{"compound": "an isolated pair of neutral O and F atoms", "system": "lowest electronic state found, relative to the separate atoms", "method": "scalar-relativistic LDA", "remark": "not checked against measurements; the basis may hold a barely bound electron too tightly", "E_int at R = 0.7 Å [eV]": 45.22}
{"compound": "an isolated pair of neutral P and Nb atoms", "system": "lowest electronic state found, relative to the separate atoms", "method": "scalar-relativistic r2SCAN", "remark": "not checked against measurements", "E_int at R = 0.2 Å [eV]": 11193.1, "E_int at R = 0.25 Å [eV]": 6853.8, "E_int at R = 0.3 Å [eV]": 4478.6, "E_int at R = 0.35 Å [eV]": 3101.2, "E_int at R = 0.4 Å [eV]": 2237.0, "E_int at R = 0.45 Å [eV]": 1613.7}
{"compound": "pair of neutral Ti and Xe atoms in vacuum", "system": "lowest electronic state found, relative to the separate atoms", "method": "scalar-relativistic MP2", "remark": "not checked against measurements", "E_int at R = 2.8 Å [eV]": 0.578, "E_int at R = 3 Å [eV]": 0.364}
{"compound": "pair of neutral N and Pb atoms in vacuum", "system": "lowest electronic state found, relative to the separate atoms", "method": "scalar-relativistic LDA", "remark": "not checked against measurements", "E_int at R = 0.2 Å [eV]": 9035.7, "E_int at R = 0.25 Å [eV]": 5624.4, "E_int at R = 0.3 Å [eV]": 3661.2, "E_int at R = 0.35 Å [eV]": 2471.4, "E_int at R = 0.4 Å [eV]": 1732.8, "E_int at R = 0.45 Å [eV]": 1251.1}
{"compound": "pair of neutral Be and Bi atoms in vacuum", "system": "lowest electronic state found, relative to the separate atoms", "method": "scalar-relativistic Hartree-Fock", "remark": "not checked against measurements", "E_int at R = 0.15 Å [eV]": 9531.7, "E_int at R = 0.2 Å [eV]": 5327.2, "E_int at R = 0.25 Å [eV]": 3325.0, "E_int at R = 0.3 Å [eV]": 2209.3, "E_int at R = 0.35 Å [eV]": 1516.9, "E_int at R = 0.4 Å [eV]": 1073.3}
{"compound": "pair of neutral Na and Pb atoms in vacuum", "system": "lowest electronic state found, relative to the separate atoms", "method": "scalar-relativistic CCSD(T)", "remark": "not checked against measurements; lacks spin-orbit coupling, which matters here", "E_int at R = 0.9 Å [eV]": 187.4, "E_int at R = 1 Å [eV]": 121.0, "E_int at R = 1.1 Å [eV]": 77.92, "E_int at R = 1.2 Å [eV]": 50.77, "E_int at R = 1.3 Å [eV]": 33.63, "E_int at R = 1.4 Å [eV]": 22.65}
{"compound": "pair of neutral Nb and Au atoms in vacuum", "system": "lowest electronic state found, relative to the separate atoms", "method": "scalar-relativistic PBE0", "remark": "not checked against measurements", "E_int at R = 0.35 Å [eV]": 10837.5, "E_int at R = 0.4 Å [eV]": 7451.8, "E_int at R = 0.45 Å [eV]": 5201.6, "E_int at R = 0.5 Å [eV]": 3693.8, "E_int at R = 0.6 Å [eV]": 2008.0, "E_int at R = 0.7 Å [eV]": 1167.3}
{"compound": "an isolated pair of neutral Tc and Lu atoms", "system": "lowest electronic state found, relative to the separate atoms", "method": "scalar-relativistic CCSD(T)", "remark": "not checked against measurements", "E_int at R = 1.5 Å [eV]": 13.91, "E_int at R = 1.6 Å [eV]": 7.163, "E_int at R = 2 Å [eV]": -1.670}
{"compound": "pair of neutral Br and Tl atoms in vacuum", "system": "lowest electronic state found, relative to the separate atoms", "method": "scalar-relativistic ωB97M-V", "remark": "not checked against measurements", "E_int at R = 0.35 Å [eV]": 9701.2, "E_int at R = 0.4 Å [eV]": 6703.4, "E_int at R = 0.45 Å [eV]": 4730.0, "E_int at R = 0.5 Å [eV]": 3367.5, "E_int at R = 0.6 Å [eV]": 1808.8, "E_int at R = 0.7 Å [eV]": 1052.8}
{"compound": "an isolated pair of neutral Mn and Cu atoms", "system": "lowest electronic state found, relative to the separate atoms", "method": "scalar-relativistic LDA", "remark": "not checked against measurements", "E_int at R = 1.2 Å [eV]": 27.44, "E_int at R = 1.3 Å [eV]": 16.78, "E_int at R = 1.4 Å [eV]": 10.06, "E_int at R = 1.5 Å [eV]": 5.427, "E_int at R = 1.6 Å [eV]": 2.486, "E_int at R = 1.8 Å [eV]": -0.598}
{"compound": "pair of neutral Rb and Cs atoms in vacuum", "system": "lowest electronic state found, relative to the separate atoms", "method": "scalar-relativistic LDA", "remark": "not checked against measurements", "E_int at R = 3.75 Å [eV]": -0.513}
{"compound": "pair of neutral Rb and Re atoms in vacuum", "system": "lowest electronic state found, relative to the separate atoms", "method": "scalar-relativistic MP2", "remark": "not checked against measurements; lacks spin-orbit coupling, which matters here; less sure, as one determinant describes the pair poorly", "E_int at R = 2 Å [eV]": 4.195, "E_int at R = 2.6 Å [eV]": 1.071, "E_int at R = 2.8 Å [eV]": 0.778, "E_int at R = 3 Å [eV]": 0.327}
{"compound": "pair of neutral Y and Bi atoms in vacuum", "system": "lowest electronic state found, relative to the separate atoms", "method": "scalar-relativistic CCSD(T)", "remark": "not checked against measurements; lacks spin-orbit coupling, which matters here", "E_int at R = 1.1 Å [eV]": 199.1, "E_int at R = 1.2 Å [eV]": 135.3, "E_int at R = 1.3 Å [eV]": 93.29, "E_int at R = 1.4 Å [eV]": 64.46, "E_int at R = 1.5 Å [eV]": 44.60, "E_int at R = 1.6 Å [eV]": 30.48}
{"compound": "pair of neutral Fe and Te atoms in vacuum", "system": "lowest electronic state found, relative to the separate atoms", "method": "scalar-relativistic Hartree-Fock", "remark": "not checked against measurements", "E_int at R = 0.7 Å [eV]": 654.4, "E_int at R = 0.8 Å [eV]": 408.2, "E_int at R = 0.9 Å [eV]": 262.9, "E_int at R = 1 Å [eV]": 171.0, "E_int at R = 1.1 Å [eV]": 112.1, "E_int at R = 1.2 Å [eV]": 73.74}
{"compound": "pair of neutral O and Co atoms in vacuum", "system": "lowest electronic state found, relative to the separate atoms", "method": "scalar-relativistic MP2", "remark": "not checked against measurements", "E_int at R = 0.9 Å [eV]": 35.39, "E_int at R = 1 Å [eV]": 18.65, "E_int at R = 1.1 Å [eV]": 8.307, "E_int at R = 1.2 Å [eV]": 2.136, "E_int at R = 1.3 Å [eV]": -0.616, "E_int at R = 1.4 Å [eV]": -2.582}
{"compound": "pair of neutral N and Bi atoms in vacuum", "system": "lowest electronic state found, relative to the separate atoms", "method": "scalar-relativistic r2SCAN", "remark": "not checked against measurements", "E_int at R = 0.2 Å [eV]": 9176.9, "E_int at R = 0.25 Å [eV]": 5726.8, "E_int at R = 0.3 Å [eV]": 3730.8, "E_int at R = 0.35 Å [eV]": 2526.5, "E_int at R = 0.4 Å [eV]": 1778.4, "E_int at R = 0.45 Å [eV]": 1289.1}
{"compound": "an isolated pair of neutral Co and Ir atoms", "system": "lowest electronic state found, relative to the separate atoms", "method": "scalar-relativistic ωB97M-V", "remark": "not checked against measurements; lacks spin-orbit coupling, which matters here", "E_int at R = 1 Å [eV]": 140.6, "E_int at R = 1.1 Å [eV]": 83.90, "E_int at R = 1.2 Å [eV]": 50.05, "E_int at R = 1.3 Å [eV]": 29.76, "E_int at R = 1.4 Å [eV]": 17.54, "E_int at R = 1.5 Å [eV]": 9.911}
{"compound": "an isolated pair of neutral Ni and Xe atoms", "system": "lowest electronic state found, relative to the separate atoms", "method": "scalar-relativistic Hartree-Fock", "remark": "not checked against measurements", "E_int at R = 1.3 Å [eV]": 45.31, "E_int at R = 1.4 Å [eV]": 31.13, "E_int at R = 1.5 Å [eV]": 22.00, "E_int at R = 1.6 Å [eV]": 16.01, "E_int at R = 1.8 Å [eV]": 8.367, "E_int at R = 2 Å [eV]": 4.941}
{"compound": "pair of neutral Al and Sr atoms in vacuum", "system": "lowest electronic state found, relative to the separate atoms", "method": "scalar-relativistic CCSD(T)", "remark": "not checked against measurements", "E_int at R = 1.2 Å [eV]": 53.48, "E_int at R = 1.3 Å [eV]": 37.33, "E_int at R = 1.4 Å [eV]": 26.30, "E_int at R = 1.5 Å [eV]": 18.83, "E_int at R = 1.6 Å [eV]": 13.76, "E_int at R = 1.8 Å [eV]": 7.757}
{"compound": "pair of neutral S and Y atoms in vacuum", "system": "lowest electronic state found, relative to the separate atoms", "method": "scalar-relativistic CCSD(T)", "remark": "not checked against measurements", "E_int at R = 1.1 Å [eV]": 79.15, "E_int at R = 1.3 Å [eV]": 33.84, "E_int at R = 1.4 Å [eV]": 21.58, "E_int at R = 1.5 Å [eV]": 13.06, "E_int at R = 1.6 Å [eV]": 6.831, "E_int at R = 1.8 Å [eV]": -0.604}
{"compound": "an isolated pair of neutral Cu and As atoms", "system": "lowest electronic state found, relative to the separate atoms", "method": "scalar-relativistic ωB97M-V", "remark": "not checked against measurements", "E_int at R = 1.2 Å [eV]": 36.60, "E_int at R = 1.3 Å [eV]": 22.21, "E_int at R = 1.4 Å [eV]": 13.14, "E_int at R = 1.5 Å [eV]": 7.337, "E_int at R = 1.6 Å [eV]": 3.603, "E_int at R = 1.8 Å [eV]": -0.279}
{"compound": "an isolated pair of neutral O and Cs atoms", "system": "lowest electronic state found, relative to the separate atoms", "method": "scalar-relativistic LDA", "remark": "not checked against measurements", "E_int at R = 1.1 Å [eV]": 39.20, "E_int at R = 1.2 Å [eV]": 21.68, "E_int at R = 1.3 Å [eV]": 11.17, "E_int at R = 1.4 Å [eV]": 4.909, "E_int at R = 1.5 Å [eV]": 1.187, "E_int at R = 1.6 Å [eV]": -1.038}
{"compound": "an isolated pair of neutral Ca and Nb atoms", "system": "lowest electronic state found, relative to the separate atoms", "method": "scalar-relativistic ωB97M-V", "remark": "not checked against measurements", "E_int at R = 0.25 Å [eV]": 8724.8, "E_int at R = 0.3 Å [eV]": 5769.3, "E_int at R = 0.35 Å [eV]": 3999.3, "E_int at R = 0.4 Å [eV]": 2760.1, "E_int at R = 0.45 Å [eV]": 1971.0, "E_int at R = 0.5 Å [eV]": 1454.2}
{"compound": "pair of neutral Be and Ca atoms in vacuum", "system": "lowest electronic state found, relative to the separate atoms", "method": "scalar-relativistic r2SCAN", "remark": "not checked against measurements", "E_int at R = 2.2 Å [eV]": 0.632, "E_int at R = 2.4 Å [eV]": 0.128, "E_int at R = 2.6 Å [eV]": -0.065, "E_int at R = 2.8 Å [eV]": -0.234}
{"compound": "pair of neutral As and Rb atoms in vacuum", "system": "lowest electronic state found, relative to the separate atoms", "method": "scalar-relativistic r2SCAN", "remark": "not checked against measurements", "E_int at R = 0.3 Å [eV]": 7878.6, "E_int at R = 0.35 Å [eV]": 5305.2, "E_int at R = 0.4 Å [eV]": 3702.2, "E_int at R = 0.45 Å [eV]": 2638.6, "E_int at R = 0.5 Å [eV]": 1943.0, "E_int at R = 0.6 Å [eV]": 1093.1}
{"compound": "an isolated pair of neutral Ne and Kr atoms", "system": "lowest electronic state found, relative to the separate atoms", "method": "scalar-relativistic PBE0", "remark": "the same calculation in r2SCAN missed its lab check on noble gases' repulsion below 80 eV", "E_int at R = 2.8 Å [eV]": 0.090, "E_int at R = 3 Å [eV]": 0.034}
{"compound": "an isolated pair of neutral Y and Nb atoms", "system": "lowest electronic state found, relative to the separate atoms", "method": "scalar-relativistic r2SCAN", "remark": "not checked against measurements", "E_int at R = 0.8 Å [eV]": 492.3, "E_int at R = 0.9 Å [eV]": 310.6, "E_int at R = 1 Å [eV]": 197.0, "E_int at R = 1.1 Å [eV]": 124.7, "E_int at R = 1.2 Å [eV]": 79.45, "E_int at R = 1.3 Å [eV]": 50.32}
{"compound": "pair of neutral As and Os atoms in vacuum", "system": "lowest electronic state found, relative to the separate atoms", "method": "scalar-relativistic PBE0", "remark": "not checked against measurements", "E_int at R = 0.8 Å [eV]": 504.7, "E_int at R = 0.9 Å [eV]": 308.7}
{"compound": "an isolated pair of neutral P and As atoms", "system": "lowest electronic state found, relative to the separate atoms", "method": "scalar-relativistic MP2", "remark": "not checked against measurements", "E_int at R = 0.2 Å [eV]": 9358.4, "E_int at R = 0.25 Å [eV]": 5830.6, "E_int at R = 0.3 Å [eV]": 3775.7, "E_int at R = 0.35 Å [eV]": 2553.6, "E_int at R = 0.4 Å [eV]": 1802.9, "E_int at R = 0.45 Å [eV]": 1322.5}
{"compound": "an isolated pair of neutral P and La atoms", "system": "lowest electronic state found, relative to the separate atoms", "method": "scalar-relativistic PBE0", "remark": "not checked against measurements", "E_int at R = 0.25 Å [eV]": 8786.8, "E_int at R = 0.3 Å [eV]": 5823.6, "E_int at R = 0.35 Å [eV]": 3926.5, "E_int at R = 0.4 Å [eV]": 2741.3, "E_int at R = 0.45 Å [eV]": 1985.6, "E_int at R = 0.5 Å [eV]": 1483.3}
{"compound": "pair of neutral Mg and Sb atoms in vacuum", "system": "lowest electronic state found, relative to the separate atoms", "method": "scalar-relativistic ωB97M-V", "remark": "not checked against measurements", "E_int at R = 2 Å [eV]": 2.311, "E_int at R = 2.2 Å [eV]": 0.724, "E_int at R = 2.4 Å [eV]": 0.078, "E_int at R = 2.6 Å [eV]": -0.212}
{"compound": "an isolated pair of neutral H and Rb atoms", "system": "lowest electronic state found, relative to the separate atoms", "method": "scalar-relativistic LDA", "remark": "not checked against measurements", "E_int at R = 1.2 Å [eV]": 5.014, "E_int at R = 1.3 Å [eV]": 3.110, "E_int at R = 1.4 Å [eV]": 1.688, "E_int at R = 1.5 Å [eV]": 0.616, "E_int at R = 1.6 Å [eV]": -0.192, "E_int at R = 1.8 Å [eV]": -1.232}